DFT results

Pd (space group Fm-3m, cubic), [111] tensile deformation with full transverse and shear relaxation; RPBE (remark: the same calculation in r2SCAN missed its lab check; in r2SCAN an instability sets in before the peak); theoretical tensile strength, taken at the first true-stress peak 18.9 GPa
gas-phase conversion of TaI5 to Ta(PH2)I4 via protonolysis by PH3 with release of HI; ωB97X-D3(BJ); Ta-P distance (new bond, first product) 2.44 Å; Mayer bond order of the new Ta-P bond in the first product 1.24; charge on Ta in the first product from Hirshfeld population analysis 0.31 e; H–I internuclear separation for the new bond in the second-listed product 1.61 Å; Mayer bond order of the new H-I bond in the second product 0.99
beta-Ga2O3 (space group C2/m, monoclinic), Al-for-Ga substitution complexed with a Fe-for-Ga substitution, charge +1, spin 2, on the Ga site with 6 O at a mean 2.00 Å and the Ga site with 6 O at a mean 2.00 Å, about C1 symmetry, nucleus: Al with 6 O at 1.87 to 1.99 Å, part of the defect, 3.07 Å from the atom with the most spin; DD-PBE0 on HSE06 geometries (remark: the ground state is unsure); ²⁷Al nuclear quadrupole coupling constant (NQCC) 5.28 MHz; spin density integrated over the atom's Voronoi cell 0.003 electrons
O interstitial near the amorphous Al2O3/monolayer MoS2 interface, in amorphous Al2O3, 5.5 Å away from interface 1, relaxed coordination 2 × Al + 1 × O in charge state +1 and 3 × Al in charge state -2; r²SCAN+rVV10 (remark: one site in one model; a metastable level in HSE06; the glass itself may hold the carrier; not converged with the cell's size; its depth differs with its charge; the same calculation in HSE06 missed its lab check); -1/-2 transition energy above the valence-band top of single-layer MoS2 0.58 eV
Nd-substituted BaZrO3 perovskite (2 Nd replacing Ba, 1 Ba vacancy, 8-f.u. cell), lowest-energy configuration found, zero stress, Pmm2, pseudocubic axes a ≤ b ≤ c; PBEsol (remark: the same calculation in r2SCAN+rVV10 missed its lab check; the cell is polar, so this may be a frozen ferroelectric's response); soft phonon frequency for polarization along a 219 cm^-1; soft-mode frequency ωs in the b direction 193 cm^-1; c-axis soft-mode frequency 48 cm^-1; soft-mode fraction of the ionic dielectric constant along a 0.12; soft-mode fraction of the ionic dielectric constant along b 0.12; soft-mode fraction of the ionic dielectric constant along c 0.14
diamond cubic Si, substitutional Bi dopant complexed with a substitutional Se dopant, charge 0, spin 1/2, about C3v symmetry, nucleus: Se with 3 Si at 2.42 to 2.44 Å and 1 Bi at 3.16 Å, part of the defect, 2.42 Å from the atom with the most spin; HSE06 (remark: probably depends on the cell's size); spin density integrated over the atom's Voronoi cell 0.032 electrons; l = 0 projected spin population in the atom's PAW sphere 0.026 electrons; p contribution to the site's PAW-sphere spin magnetisation -0.004 electrons; d-orbital spin population in the atom's PAW sphere 0.003 electrons
NH2/NH-terminated a-Si3N4 (4.3 NH2 nm⁻², 4.3 NH nm⁻²), C atom (in a molecule with no bond to the surface; bonded to 2 H, O and C) of intact adsorbed EtOH, surface concentration Γ = 0.86 nm⁻²; HSE06 ΔSCF on r²SCAN+rVV10 geometries (remark: its lab check passed, but had no case like this; one small patch, and a learned potential made the glass; the surface is metastable, as it has a lower form); BE(C 1s) relative to E_vac of the surface prior to adsorption (single-line experimental calibration) 290.87 eV
amorphous oxide of In and Ga in the atomic ratio 1:5, O atom (bonded to 1 In and 2 Ga; 3.45 Å from the defect) at an O vacancy holding one H (charge -1; as H on metal; the missing O was bonded to 1 In and 2 Ga; nearest metals Ga at 1.3 Å, Ga at 2.0 Å, In at 2.2 Å, Ga at 3.5 Å and Ga at 3.6 Å); r²SCAN (remark: not checked against measurements; a learned potential made the glass; metals trap two of the electrons, and in HSE06 such forms are almost never as stable as charge +1; without the cell's charged background, about 0.2 eV higher per unit of positive charge; with the core hole its sign may differ); initial-state O 1s binding energy relative to the average for oxygen in the defect-free film -0.59 eV; defect-induced initial-state shift in the O 1s binding energy of the same atom -0.32 eV
SiC (space group P63mc, hexagonal), mode I cleavage on (0001), wurtzite, cleaved between planes 1.90 Å apart, Si-terminated on one face and C-terminated on the other; r²SCAN (remark: on a k-mesh that may miss the band edges); calculated band-gap energy at an unrelaxed cleavage opening of 0.15 Å 2.55 eV; calculated band-gap energy at an unrelaxed cleavage opening of 0.3 Å 2.32 eV; calculated band-gap energy at an unrelaxed cleavage opening of 0.45 Å 2.08 eV; calculated band-gap energy at an unrelaxed cleavage opening of 0.53 Å 1.98 eV; calculated band-gap energy at an unrelaxed cleavage opening of 0.6 Å 1.89 eV; calculated band-gap energy at an unrelaxed cleavage opening of 0.8 Å 1.44 eV
amorphous oxide of Ga and Zn in the atomic ratio 1:2, Zn atom (neighbours O at 1.96, 1.97, 2.02 and 2.06 Å; nearest metal Zn at 2.86 Å; 3.05 Å from the defect) at interstitial H (charge +1; as a hydroxyl; nearest metals Zn at 2.3 Å, Zn at 2.4 Å, Ga at 2.6 Å, Zn at 2.7 Å and Zn at 3.1 Å); HSE06 ΔSCF on r²SCAN geometries (remark: not checked against measurements; a learned potential made the glass; includes a lasting rearrangement of the glass; without the cell's charged background, about 0.2 eV higher per unit of positive charge); EB(Zn 2p) − ⟨EB(Zn 2p, defect-free film)⟩ 0.26 eV
polar o-phase (Pca21) HfO2 (011) film with 8 layers of metal ions and vacuum on both sides, polar c axis, coverage of 3 HCl per 37 Å² on each face; r²SCAN+rVV10 (remark: not checked against measurements; it may have no barrier to the lower form; only metastable); percentage change from bulk in the separation of cation layers 1 and 2 (labelled from the positively polarised face) -7.8 %; percentage change from bulk in the separation of cation layers 2 and 3 (labelled from the positively polarised face) 4.1 %; percentage change from bulk in the separation of cation layers 3 and 4 (labelled from the positively polarised face) 0.7 %; percentage change from bulk in the separation of cation layers 5 and 6 (labelled from the positively polarised face) 2.1 %
Sb monomer at a close-packed step on Ag(100); RPBE (remark: the same calculation in r2SCAN+rVV10 missed its lab check on barriers); Ea for hopping on the upper terrace 0.737 eV; barrier to adatom hopping along the ascending step edge, on the lower terrace side 0.346 eV; step-descent barrier by hopping, from the upper step edge 1.046 eV; Schwoebel barrier for hopping over the step edge (descent saddle less terrace saddle) 0.300 eV; push-out barrier for step descent, from the upper edge 0.482 eV; Ehrlich–Schwöbel barrier via atomic exchange (saddle-point energy at the step minus that on the terrace) -0.264 eV